Calculated properties

According to r2SCAN, tetragonal UFeCoSi2 (space group #129) has a cohesive energy of the solid of 5.35 eV atom⁻¹.